A defect pair of Zr at the Al position and Zr at the Al position in wurtzite aluminum nitride (energetically preferred configuration in each charge state) was studied in DD-r2SCAN (remark: not checked against measurements), where its lowest principal value of the elastic dipole (positive if it expands the crystal) (charge -1, Fermi level at the valence band top) equals 6.7 eV, its middle principal value of the elastic dipole (positive if it expands the crystal) (charge -1, Fermi level at the valence band top) equals 36.4 eV and its highest principal value of the elastic dipole (positive if it expands the crystal) (charge -1, Fermi level at the valence band top) equals 40.7 eV.